Relaxed structures from a DFT study of these cases, among others:
- the reaction 1/2 H2(g) → H(surface) on initially bare NiSi(010), in the setting Pnma, whose b is the shortest axis, after adsorbing 0.9 H per nm²
- the reaction H(g) → H(surface) on initially bare NiSi(010), in the setting Pnma, whose b is the shortest axis, after adsorbing 0.9 H per nm²
- the removal of one surface atom as Ni(g) on bare NiSi(010), in the setting Pnma, whose b is the shortest axis
- the reaction 1/2 H2(g) → H(surface) on initially bare NiSi(010), in the setting Pnma, whose b is the shortest axis, after adsorbing 3.5 H per nm²
- the reaction H(g) → H(surface) on initially bare NiSi(010), in the setting Pnma, whose b is the shortest axis, after adsorbing 3.5 H per nm²
- the removal of one surface atom as SiH4(g) on initially bare NiSi(010), in the setting Pnma, whose b is the shortest axis, after adsorbing 3.5 H per nm²
- the reaction 1/2 H2(g) → H(surface) on initially bare NiSi(010), in the setting Pnma, whose b is the shortest axis, after adsorbing 7.1 H per nm²
- the reaction H(g) → H(surface) on initially bare NiSi(010), in the setting Pnma, whose b is the shortest axis, after adsorbing 7.1 H per nm²

They can include metastable forms and reference structures, such as a clean host or a free molecule. Learned potentials proposed many of the starting structures, and made any amorphous part.

The surface at one coverage (HNi40Si40), relaxed in r2SCAN+rVV10 with the first 32 atoms held:
81
Lattice="10.1792 0 0 0 11.0949 0 0 0 26" pbc="T T F"
Si 4.181 0.468 2
Si 9.271 0.468 2
Si 1.636 2.305 2
Si 6.726 2.305 2
Ni 5.048 3.819 2
Ni 10.138 3.819 2
Ni 2.503 4.502 2
Ni 7.593 4.502 2
Si 4.181 6.016 2
Si 9.271 6.016 2
Si 1.636 7.853 2
Si 6.726 7.853 2
Ni 5.048 9.367 2
Ni 10.138 9.367 2
Ni 2.503 10.049 2
Ni 7.593 10.049 2
Ni 2.586 1.045 3.674
Ni 7.676 1.045 3.674
Ni 0.041 1.728 3.674
Ni 5.131 1.728 3.674
Si 3.453 3.242 3.674
Si 8.543 3.242 3.674
Si 0.908 5.079 3.674
Si 5.998 5.079 3.674
Ni 2.586 6.593 3.674
Ni 7.676 6.593 3.674
Ni 0.041 7.276 3.674
Ni 5.131 7.276 3.674
Si 3.453 8.79 3.674
Si 8.543 8.79 3.674
Si 0.908 10.626 3.674
Si 5.998 10.626 3.674
Si 4.176 5.836 5.181
Si 9.272 5.839 5.187
Si 1.634 8.022 5.188
Si 6.721 8.032 5.19
Ni 2.468 4.398 5.349
Si 4.159 0.57 5.409
Si 9.252 0.575 5.426
Si 1.629 2.192 5.441
Si 6.714 2.204 5.421
Ni 5.028 3.718 5.364
Ni 10.121 3.715 5.364
Ni 7.561 4.398 5.354
Ni 5.012 9.48 5.376
Ni 10.105 9.471 5.359
Ni 2.483 10.149 5.37
Ni 7.568 10.153 5.389
Ni 2.579 6.601 6.613
Ni 7.669 6.601 6.606
Ni 0.038 7.254 6.612
Ni 5.124 7.252 6.595
Si 0.877 5.148 6.903
Si 5.962 5.16 6.902
Si 3.424 8.704 6.898
Si 8.514 8.696 6.898
Ni 0.004 1.679 7.25
Ni 5.09 1.699 7.188
Si 3.486 3.322 7.16
Si 8.591 3.322 7.166
Si 0.973 10.569 7.161
Si 5.954 10.594 7.202
Ni 2.566 1.11 7.292
Ni 7.621 1.103 7.258
Ni 2.462 4.943 8.511
Ni 7.555 4.95 8.503
Si 6.798 7.464 8.546
Ni 4.985 8.912 8.497
Ni 10.119 8.941 8.477
Si 9.216 0 8.575
Si 1.602 2.759 8.64
Si 6.659 2.791 8.584
Ni 4.96 4.216 8.606
Ni 10.073 4.186 8.611
Si 4.253 6.444 8.569
Si 9.365 6.409 8.568
Si 1.727 7.453 8.572
Ni 2.446 9.677 8.595
Ni 7.499 9.697 8.555
Si 4.139 0.091 8.778
H 4.536 0.645 10.111

The surface at one coverage (H4Ni40Si40), relaxed in r2SCAN+rVV10 with the first 32 atoms held:
84
Lattice="10.1792 0 0 0 11.0949 0 0 0 26" pbc="T T F"
Si 4.181 0.468 2
Si 9.271 0.468 2
Si 1.636 2.305 2
Si 6.726 2.305 2
Ni 5.048 3.819 2
Ni 10.138 3.819 2
Ni 2.503 4.502 2
Ni 7.593 4.502 2
Si 4.181 6.016 2
Si 9.271 6.016 2
Si 1.636 7.853 2
Si 6.726 7.853 2
Ni 5.048 9.367 2
Ni 10.138 9.367 2
Ni 2.503 10.049 2
Ni 7.593 10.049 2
Ni 2.586 1.045 3.674
Ni 7.676 1.045 3.674
Ni 0.041 1.728 3.674
Ni 5.131 1.728 3.674
Si 3.453 3.242 3.674
Si 8.543 3.242 3.674
Si 0.908 5.079 3.674
Si 5.998 5.079 3.674
Ni 2.586 6.593 3.674
Ni 7.676 6.593 3.674
Ni 0.041 7.276 3.674
Ni 5.131 7.276 3.674
Si 3.453 8.79 3.674
Si 8.543 8.79 3.674
Si 0.908 10.626 3.674
Si 5.998 10.626 3.674
Si 4.173 5.806 5.164
Si 9.262 5.806 5.164
Si 1.628 8.063 5.164
Si 6.718 8.063 5.164
Si 4.172 0.586 5.428
Si 9.261 0.586 5.428
Si 1.627 2.187 5.428
Si 6.717 2.187 5.428
Ni 5.024 3.699 5.377
Ni 10.114 3.699 5.377
Ni 2.462 4.373 5.374
Ni 7.552 4.373 5.374
Ni 5.007 9.496 5.374
Ni 10.097 9.496 5.374
Ni 2.48 10.17 5.377
Ni 7.569 10.17 5.377
Ni 2.575 6.616 6.539
Ni 7.665 6.616 6.539
Ni 0.03 7.253 6.539
Ni 5.12 7.253 6.539
Si 0.878 5.166 6.877
Si 5.967 5.166 6.877
Si 3.423 8.702 6.877
Si 8.512 8.702 6.877
Ni 2.574 1.074 7.229
Ni 7.664 1.074 7.229
Ni 0.03 1.7 7.229
Ni 5.119 1.7 7.229
Si 3.45 3.264 7.214
Si 8.54 3.264 7.214
Si 0.905 10.605 7.213
Si 5.995 10.605 7.213
Ni 2.466 4.965 8.446
Ni 7.556 4.965 8.446
Ni 5.011 8.903 8.446
Ni 10.101 8.903 8.446
Si 4.263 6.432 8.516
Si 9.352 6.432 8.516
Si 1.718 7.437 8.516
Si 6.808 7.437 8.517
Ni 4.983 4.197 8.557
Ni 10.073 4.197 8.557
Ni 2.439 9.672 8.557
Ni 7.528 9.672 8.557
Si 4.141 0.078 8.752
Si 9.231 0.078 8.752
Si 1.596 2.696 8.752
Si 6.686 2.696 8.752
H 4.49 0.61 10.107
H 9.579 0.61 10.107
H 1.944 2.164 10.108
H 7.033 2.164 10.108

The surface at one coverage (H8Ni40Si40), relaxed in r2SCAN+rVV10 with the first 32 atoms held:
88
Lattice="10.1792 0 0 0 11.0949 0 0 0 26" pbc="T T F"
Si 4.181 0.468 2
Si 9.271 0.468 2
Si 1.636 2.305 2
Si 6.726 2.305 2
Ni 5.048 3.819 2
Ni 10.138 3.819 2
Ni 2.503 4.502 2
Ni 7.593 4.502 2
Si 4.181 6.016 2
Si 9.271 6.016 2
Si 1.636 7.853 2
Si 6.726 7.853 2
Ni 5.048 9.367 2
Ni 10.138 9.367 2
Ni 2.503 10.049 2
Ni 7.593 10.049 2
Ni 2.586 1.045 3.674
Ni 7.676 1.045 3.674
Ni 0.041 1.728 3.674
Ni 5.131 1.728 3.674
Si 3.453 3.242 3.674
Si 8.543 3.242 3.674
Si 0.908 5.079 3.674
Si 5.998 5.079 3.674
Ni 2.586 6.593 3.674
Ni 7.676 6.593 3.674
Ni 0.041 7.276 3.674
Ni 5.131 7.276 3.674
Si 3.453 8.79 3.674
Si 8.543 8.79 3.674
Si 0.908 10.626 3.674
Si 5.998 10.626 3.674
Si 4.176 0.464 5.33
Si 9.265 0.464 5.329
Si 1.631 2.31 5.329
Si 6.721 2.31 5.329
Si 4.176 6.012 5.329
Si 9.265 6.012 5.329
Si 1.631 7.857 5.329
Si 6.721 7.857 5.329
Ni 5.037 3.822 5.355
Ni 10.126 3.822 5.355
Ni 2.492 4.499 5.355
Ni 7.581 4.499 5.355
Ni 5.037 9.369 5.355
Ni 10.126 9.369 5.355
Ni 2.492 10.047 5.355
Ni 7.581 10.047 5.355
Ni 2.607 1.057 7.003
Ni 7.697 1.057 7.003
Ni 0.062 1.717 7.003
Ni 5.152 1.717 7.004
Si 3.437 3.159 6.992
Si 8.526 3.159 6.992
Si 0.892 5.163 6.992
Si 5.982 5.163 6.992
Ni 2.607 6.604 7.003
Ni 7.697 6.604 7.003
Ni 0.062 7.264 7.003
Ni 5.152 7.264 7.003
Si 3.437 8.706 6.992
Si 8.526 8.706 6.992
Si 0.892 10.71 6.992
Si 5.982 10.71 6.992
Ni 4.998 3.844 8.407
Ni 10.087 3.844 8.407
Ni 2.453 4.478 8.407
Ni 7.542 4.478 8.407
Ni 4.997 9.391 8.407
Ni 10.087 9.391 8.407
Ni 2.453 10.025 8.407
Ni 7.543 10.025 8.408
Si 4.163 0.403 8.661
Si 9.252 0.403 8.661
Si 1.618 2.371 8.66
Si 6.708 2.371 8.661
Si 4.163 5.951 8.66
Si 9.252 5.951 8.66
Si 1.618 7.918 8.66
Si 6.707 7.918 8.66
H 4.288 1.022 10.015
H 9.378 1.022 10.015
H 1.743 1.752 10.015
H 6.833 1.751 10.015
H 4.287 6.57 10.015
H 9.376 6.571 10.015
H 1.742 7.298 10.015
H 6.831 7.299 10.015

The surface at one coverage (H12Ni40Si40), relaxed in r2SCAN+rVV10 with the first 32 atoms held:
92
Lattice="10.1792 0 0 0 11.0949 0 0 0 26" pbc="T T F"
Si 4.181 0.468 2
Si 9.271 0.468 2
Si 1.636 2.305 2
Si 6.726 2.305 2
Ni 5.048 3.819 2
Ni 10.138 3.819 2
Ni 2.503 4.502 2
Ni 7.593 4.502 2
Si 4.181 6.016 2
Si 9.271 6.016 2
Si 1.636 7.853 2
Si 6.726 7.853 2
Ni 5.048 9.367 2
Ni 10.138 9.367 2
Ni 2.503 10.049 2
Ni 7.593 10.049 2
Ni 2.586 1.045 3.674
Ni 7.676 1.045 3.674
Ni 0.041 1.728 3.674
Ni 5.131 1.728 3.674
Si 3.453 3.242 3.674
Si 8.543 3.242 3.674
Si 0.908 5.079 3.674
Si 5.998 5.079 3.674
Ni 2.586 6.593 3.674
Ni 7.676 6.593 3.674
Ni 0.041 7.276 3.674
Ni 5.131 7.276 3.674
Si 3.453 8.79 3.674
Si 8.543 8.79 3.674
Si 0.908 10.626 3.674
Si 5.998 10.626 3.674
Si 4.184 0.485 5.335
Si 9.274 0.485 5.335
Si 1.639 2.288 5.335
Si 6.729 2.288 5.335
Ni 5.036 3.812 5.35
Ni 10.125 3.812 5.35
Si 4.15 6.017 5.325
Si 9.24 6.017 5.325
Si 1.606 7.851 5.325
Si 6.695 7.851 5.325
Ni 2.491 10.057 5.35
Ni 7.581 10.057 5.35
Ni 2.492 4.486 5.392
Ni 7.582 4.486 5.392
Ni 5.037 9.383 5.392
Ni 10.127 9.383 5.392
Si 0.864 5.176 6.92
Si 5.953 5.176 6.92
Si 3.409 8.693 6.92
Si 8.498 8.693 6.92
Ni 2.631 1.026 7.034
Ni 7.721 1.026 7.034
Ni 0.086 1.747 7.034
Ni 5.176 1.747 7.034
Si 3.446 3.152 7.02
Si 8.536 3.152 7.02
Ni 2.573 6.613 7.029
Ni 7.663 6.613 7.029
Ni 0.029 7.256 7.029
Ni 5.118 7.256 7.029
Si 0.901 10.717 7.02
Si 5.991 10.717 7.02
Ni 2.393 4.486 8.422
Ni 7.482 4.485 8.422
Ni 4.938 9.383 8.422
Ni 10.027 9.383 8.422
Ni 5.054 3.88 8.45
Ni 10.143 3.88 8.45
Ni 2.509 9.989 8.45
Ni 7.599 9.989 8.45
Si 4.188 0.455 8.664
Si 9.277 0.455 8.664
Si 1.643 2.319 8.664
Si 6.732 2.319 8.664
Si 4.093 5.96 8.677
Si 9.183 5.96 8.677
Si 1.549 7.909 8.677
Si 6.638 7.909 8.677
H 1.066 4.467 9.441
H 6.155 4.468 9.441
H 3.61 9.401 9.441
H 8.7 9.401 9.441
H 4.322 0.998 10.045
H 9.411 0.998 10.045
H 1.777 1.776 10.045
H 6.867 1.776 10.045
H 4.27 6.557 10.034
H 9.359 6.557 10.034
H 1.725 7.312 10.034
H 6.814 7.312 10.034

The surface at one coverage (H16Ni40Si40), relaxed in r2SCAN+rVV10 with the first 32 atoms held:
96
Lattice="10.1792 0 0 0 11.0949 0 0 0 26" pbc="T T F"
Si 4.181 0.468 2
Si 9.271 0.468 2
Si 1.636 2.305 2
Si 6.726 2.305 2
Ni 5.048 3.819 2
Ni 10.138 3.819 2
Ni 2.503 4.502 2
Ni 7.593 4.502 2
Si 4.181 6.016 2
Si 9.271 6.016 2
Si 1.636 7.853 2
Si 6.726 7.853 2
Ni 5.048 9.367 2
Ni 10.138 9.367 2
Ni 2.503 10.049 2
Ni 7.593 10.049 2
Ni 2.586 1.045 3.674
Ni 7.676 1.045 3.674
Ni 0.041 1.728 3.674
Ni 5.131 1.728 3.674
Si 3.453 3.242 3.674
Si 8.543 3.242 3.674
Si 0.908 5.079 3.674
Si 5.998 5.079 3.674
Ni 2.586 6.593 3.674
Ni 7.676 6.593 3.674
Ni 0.041 7.276 3.674
Ni 5.131 7.276 3.674
Si 3.453 8.79 3.674
Si 8.543 8.79 3.674
Si 0.908 10.626 3.674
Si 5.998 10.626 3.674
Si 4.162 0.481 5.33
Si 9.252 0.481 5.33
Si 1.617 2.292 5.33
Si 6.707 2.292 5.33
Si 4.162 6.029 5.33
Si 9.252 6.029 5.33
Si 1.617 7.84 5.33
Si 6.707 7.84 5.33
Ni 5.034 3.831 5.369
Ni 10.124 3.831 5.369
Ni 2.489 4.49 5.369
Ni 7.579 4.49 5.369
Ni 5.034 9.379 5.369
Ni 10.124 9.379 5.369
Ni 2.489 10.037 5.369
Ni 7.579 10.037 5.369
Ni 2.595 1.03 7.034
Ni 7.685 1.03 7.034
Ni 0.05 1.744 7.035
Ni 5.14 1.744 7.035
Si 3.415 3.148 6.974
Si 8.505 3.148 6.974
Si 0.871 5.173 6.974
Si 5.96 5.173 6.974
Ni 2.595 6.577 7.034
Ni 7.685 6.577 7.034
Ni 0.05 7.291 7.034
Ni 5.14 7.291 7.034
Si 3.415 8.696 6.974
Si 8.505 8.695 6.974
Si 0.87 10.72 6.974
Si 5.96 10.72 6.974
Ni 5.006 3.879 8.503
Ni 10.095 3.879 8.503
Ni 2.461 4.442 8.503
Ni 7.55 4.442 8.503
Ni 5.006 9.427 8.503
Ni 10.095 9.427 8.503
Ni 2.461 9.989 8.503
Ni 7.55 9.989 8.502
Si 4.12 0.462 8.673
Si 9.209 0.462 8.673
Si 1.575 2.312 8.673
Si 6.665 2.312 8.673
Si 4.12 6.009 8.673
Si 9.21 6.009 8.673
Si 1.575 7.859 8.672
Si 6.665 7.86 8.672
H 3.658 4.044 9.516
H 8.748 4.044 9.516
H 1.113 4.277 9.516
H 6.203 4.277 9.516
H 3.658 9.592 9.516
H 8.748 9.593 9.516
H 1.113 9.825 9.516
H 6.203 9.826 9.516
H 4.299 1.018 10.039
H 9.388 1.018 10.039
H 1.754 1.755 10.039
H 6.843 1.755 10.039
H 4.299 6.565 10.039
H 9.389 6.565 10.039
H 1.754 7.303 10.039
H 6.844 7.303 10.039

The surface at one coverage (H24Ni40Si40), relaxed in r2SCAN+rVV10 with the first 32 atoms held:
104
Lattice="10.1792 0 0 0 11.0949 0 0 0 26" pbc="T T F"
Si 4.181 0.468 2
Si 9.271 0.468 2
Si 1.636 2.305 2
Si 6.726 2.305 2
Ni 5.048 3.819 2
Ni 10.138 3.819 2
Ni 2.503 4.502 2
Ni 7.593 4.502 2
Si 4.181 6.016 2
Si 9.271 6.016 2
Si 1.636 7.853 2
Si 6.726 7.853 2
Ni 5.048 9.367 2
Ni 10.138 9.367 2
Ni 2.503 10.049 2
Ni 7.593 10.049 2
Ni 2.586 1.045 3.674
Ni 7.676 1.045 3.674
Ni 0.041 1.728 3.674
Ni 5.131 1.728 3.674
Si 3.453 3.242 3.674
Si 8.543 3.242 3.674
Si 0.908 5.079 3.674
Si 5.998 5.079 3.674
Ni 2.586 6.593 3.674
Ni 7.676 6.593 3.674
Ni 0.041 7.276 3.674
Ni 5.131 7.276 3.674
Si 3.453 8.79 3.674
Si 8.543 8.79 3.674
Si 0.908 10.626 3.674
Si 5.998 10.626 3.674
Si 4.139 0.48 5.312
Si 9.229 0.48 5.312
Ni 2.486 4.512 5.337
Ni 7.576 4.512 5.337
Si 4.187 6.009 5.345
Si 9.277 6.009 5.345
Si 1.628 7.819 5.332
Si 6.717 7.819 5.332
Si 1.628 2.317 5.359
Si 6.718 2.317 5.359
Ni 5.026 3.834 5.35
Ni 10.115 3.834 5.35
Ni 5.042 9.358 5.369
Ni 10.132 9.358 5.369
Ni 2.499 10.025 5.363
Ni 7.589 10.025 5.363
Si 0.886 10.746 6.901
Si 5.976 10.746 6.901
Ni 2.616 1.059 7.021
Ni 7.706 1.059 7.021
Ni 0.02 1.756 6.969
Ni 5.109 1.756 6.969
Si 3.398 3.223 7.008
Si 8.488 3.223 7.008
Ni 2.605 6.569 7.039
Ni 7.695 6.569 7.039
Ni 0.068 7.253 7.036
Ni 5.158 7.253 7.036
Si 3.43 8.684 6.966
Si 8.52 8.684 6.966
Si 0.894 5.069 7.067
Si 5.984 5.069 7.067
H 0.698 2.402 8.245
H 5.787 2.402 8.245
Ni 5.03 9.424 8.442
Ni 10.12 9.424 8.442
Ni 2.484 10.051 8.5
Ni 7.574 10.051 8.5
Si 4.278 0.453 8.639
Si 9.367 0.453 8.639
Ni 2.498 4.498 8.633
Ni 7.587 4.498 8.633
Si 1.601 7.884 8.648
Si 6.691 7.884 8.648
H 2.527 0.602 8.711
H 7.616 0.602 8.711
Ni 5.025 3.778 8.677
Ni 10.115 3.778 8.677
Si 4.18 5.963 8.679
Si 9.27 5.963 8.679
H 3.454 3.345 9.091
H 8.543 3.345 9.091
H 3.71 9.616 9.479
H 8.8 9.616 9.479
H 1.156 9.751 9.48
H 6.245 9.751 9.48
H 4.501 0.993 9.998
H 9.591 0.993 9.998
H 4.38 6.615 10.005
H 9.47 6.615 10.005
H 1.841 7.391 10.028
H 6.931 7.391 10.028
H 5.06 3.169 10.14
H 10.149 3.169 10.14
H 2.41 5.18 10.05
H 7.5 5.18 10.05
Si 1.274 4.074 10.559
Si 6.363 4.074 10.559
H 2.013 3.03 11.316
H 7.102 3.03 11.316
H 0.678 5.005 11.553
H 5.767 5.005 11.553

The surface at one coverage (H32Ni40Si40), relaxed in r2SCAN+rVV10 with the first 32 atoms held:
112
Lattice="10.1792 0 0 0 11.0949 0 0 0 26" pbc="T T F"
Si 4.181 0.468 2
Si 9.271 0.468 2
Si 1.636 2.305 2
Si 6.726 2.305 2
Ni 5.048 3.819 2
Ni 10.138 3.819 2
Ni 2.503 4.502 2
Ni 7.593 4.502 2
Si 4.181 6.016 2
Si 9.271 6.016 2
Si 1.636 7.853 2
Si 6.726 7.853 2
Ni 5.048 9.367 2
Ni 10.138 9.367 2
Ni 2.503 10.049 2
Ni 7.593 10.049 2
Ni 2.586 1.045 3.674
Ni 7.676 1.045 3.674
Ni 0.041 1.728 3.674
Ni 5.131 1.728 3.674
Si 3.453 3.242 3.674
Si 8.543 3.242 3.674
Si 0.908 5.079 3.674
Si 5.998 5.079 3.674
Ni 2.586 6.593 3.674
Ni 7.676 6.593 3.674
Ni 0.041 7.276 3.674
Ni 5.131 7.276 3.674
Si 3.453 8.79 3.674
Si 8.543 8.79 3.674
Si 0.908 10.626 3.674
Si 5.998 10.626 3.674
Si 1.624 2.318 5.323
Si 6.713 2.318 5.323
Ni 5.036 3.824 5.334
Ni 10.126 3.824 5.334
Si 1.624 7.866 5.323
Si 6.713 7.865 5.323
Ni 5.036 9.371 5.335
Ni 10.126 9.371 5.335
Si 4.186 0.473 5.359
Si 9.276 0.473 5.359
Ni 2.487 4.498 5.35
Ni 7.576 4.498 5.35
Si 4.186 6.02 5.359
Si 9.276 6.02 5.359
Ni 2.487 10.046 5.35
Ni 7.576 10.046 5.35
Ni 2.586 1.038 6.956
Ni 7.676 1.038 6.956
Ni 0.087 1.721 7.007
Ni 5.176 1.721 7.007
Si 3.476 3.218 6.995
Si 8.565 3.218 6.995
Si 0.862 5.096 7.013
Si 5.951 5.095 7.014
Ni 2.586 6.585 6.956
Ni 7.676 6.585 6.956
Ni 0.087 7.268 7.007
Ni 5.176 7.268 7.007
Si 3.476 8.765 6.995
Si 8.565 8.765 6.995
Si 0.862 10.643 7.013
Si 5.952 10.643 7.013
H 3.273 0.343 8.203
H 8.362 0.343 8.203
H 3.273 5.89 8.203
H 8.362 5.891 8.204
H 0.002 2.048 8.628
H 5.091 2.048 8.628
Ni 2.52 4.503 8.616
Ni 7.609 4.502 8.616
H 0.002 7.595 8.628
H 5.091 7.595 8.628
Ni 2.52 10.05 8.616
Ni 7.609 10.05 8.616
Si 1.81 2.327 8.651
Si 6.9 2.326 8.651
Ni 5.074 3.697 8.689
Ni 10.164 3.697 8.689
Si 1.81 7.874 8.651
Si 6.9 7.874 8.651
Ni 5.074 9.244 8.689
Ni 10.164 9.244 8.689
H 0.919 4.955 8.894
H 6.01 4.955 8.895
H 0.919 10.502 8.893
H 6.009 10.502 8.894
H 2.032 1.689 9.974
H 7.122 1.689 9.974
H 2.032 7.237 9.974
H 7.122 7.237 9.974
H 2.446 5.132 10.068
H 7.535 5.131 10.069
H 2.446 10.679 10.069
H 7.535 10.678 10.069
H 5.078 3.389 10.243
H 10.169 3.39 10.242
H 5.079 8.937 10.242
H 10.169 8.938 10.242
Si 3.821 4.402 10.555
Si 8.911 4.403 10.555
Si 3.821 9.951 10.555
Si 8.911 9.951 10.555
H 4.483 0.047 11.148
H 9.572 0.048 11.148
H 4.482 5.593 11.151
H 9.572 5.594 11.15
H 3.276 3.571 11.66
H 8.367 3.571 11.66
H 3.277 9.119 11.66
H 8.367 9.12 11.661
